DFT results

Formula; Space group; System; Method; Remark; Result; expt.
trigonal AgNa2Cl3; P-3m1; -; r2SCAN; -; formation enthalpy -1.60 eV per atom; -
TlGaSeTe; P-6m2; -3% biaxial strain in the (0001) plane; HSE06+D3(BJ); -; calculated band gap 0.00 eV; -
cubic krypton (Kr); Fm-3m; at a pressure of 6 GPa; LDA; -; effective mass of electrons 0.32 m₀; Kr (solid, Fm-3m) at ambient pressure: electron mass 0.5 m_e (from Wannier series of methyl iodide impurity, impurity absorption spectra)
rhombohedral Ca4AgAu2Bi; R-3m; -; SOGGA11; -; calculated band gap 0.00 eV; -
CuAl2O4; Fd-3m; +0.5% uniaxial strain along [111]; r2SCAN; doubtful: the cells may be in different spin or electronic states, so their differences needn't come from the stated change; "density of states within about 0.4 eV of the Fermi energy 0.420 states/eV per atom; spin polarization near EF -96.05 %; maximum spin magnetic moment on a single atom 0.671 Bohr magnetons"; -
hexagonal FeCo4Pt; P6/mmm; -; mBEEF; doubtful: it includes the strain energy of another functional's geometry; formation enthalpy -0.13 eV per atom; -
rhombohedral RuAgF6; R-3; under uniaxial strain of +1.2% in the [0001] direction; r2SCAN; -; maximum spin magnetic moment on a single atom 2.104 Bohr magnetons; -
Na2Mn3Cl8; R-3m; spins 120° order; PBEsol; -; net spin moment 0.00 Bohr magnetons per atom; -
orthorhombic BeHg3SeTe3; Amm2; -; r2SCAN; -; volume 30.5 Å³ per atom; -
Ba3SnHf2O9; P4/mmm; at 1.5 GPa; PBEsol; -; mh* (harmonic average over directions) 1.286 m₀; -
cubic Cr6PdGa; Pm-3; -; PET-OMat-S (machine-learned potential); -; bulk modulus 216 GPa; -
tetragonal C5H12O4; I-4; -; LDA; -; calculated band gap 4.94 eV; -
rhombohedral Sc6WO12; R-3; +2% strain along the [1-100] axis, no transverse cell relaxation; PBEsol; -; calculated minimum direct band gap 3.272 eV; -
hexagonal Hf3Co2Ni3; P-62m; -; SevenNet-0 (machine-learned potential); doubtful: it relaxed to a cell whose proportions differ from the given one's by over 8%; "Voigt–Reuss–Hill shear modulus 29.98 GPa; Young's modulus (Voigt–Reuss–Hill average) 84.82 GPa; C11 191.1 GPa; C12 142.7 GPa; C13 153.7 GPa; C33 211.7 GPa"; -
triclinic C16H11IO; P1; -; PBEsol+D3(BJ); -; calculated band gap 2.11 eV; -
rhombohedral NaLi2Rh3Te6; R-3; -; MACE-MPA-0+D3(BJ) (machine-learned potential); -; "Voigt–Reuss–Hill shear modulus 26.06 GPa; Young's modulus (Voigt–Reuss–Hill average) 68.84 GPa; C11 110.4 GPa; C12 58.69 GPa; C13 49.29 GPa; C33 67.09 GPa"; -